DFT results

Compound & Case & Theory & Remark & Length of the Si-H bond, charge 0 [Å] & Harmonic-approximation Si-H stretch wavenumber ν̃ at q = 0 [cm-1] & Anharmonic Si-H stretch wavenumber, charge state 0 [cm-1] & Harmonic ω(Si-D) at charge state 0 [cm-1] & ν$_{anh}$(Si-D), charge 0 [cm-1] \\
\hline
Si vacancy with added 2 H near the interface of SiO2 on Si(001) (model 3) & 3.4 Å into the Si from interface 1 & r²SCAN & one site in one model; this method missed its lab check & 1.491 & 2142 & 2057 & 1541 & 1497 \\
Si DB (Ge, O and Si back bonds) + H near the interface of HfO$_2$/SiO$_2$ with Si$_{0.5}$Ge$_{0.5}$(001) pseudomorphic to Si & 0.4 Å into the Si0.5Ge0.5 from interface 4, the lower (001) face of Si0.5Ge0.5 against SiO2 & r²SCAN & one site in one model; this method missed its lab check & 1.488 & 2178 & 2107 & 1567 & 1530 \\